At the vdW-DF2 level, 1,3-dimethylimidazol-2-ylidene adsorbed on Mo(110), with half a layer of O in threefold hollows (2×1) (adsorbed without dissociation, 0.89/nm²) shows a minimum C-Mo distance between adsorbate C and surface Mo of 2.37 Å.